First-principles data

- amorphous InGaZnO4, Ga atom (with a share of the trapped electrons; neighbours O at 1.86, 1.88 and 1.97 Å; nearest metal Zn at 2.32 Å; 2.62 Å from the defect) at an O vacancy holding one H (charge -1; as H on metal; the missing O was bonded to 1 Ga and 2 Zn; nearest metals Zn at 1.9 Å, Ga at 2.0 Å, Zn at 2.1 Å, Ga at 2.6 Å and Zn at 2.9 Å): r²SCAN ΔSCF (remark: not checked against measurements; a learned potential made the glass; metals trap two of the electrons, and in HSE06 such forms are almost never as stable as charge +1; includes a lasting rearrangement of the glass; without the cell's charged background, about 0.2 eV higher per unit of positive charge) EB(Ga 2p) − ⟨EB(Ga 2p, defect-free film)⟩ -0.42 eV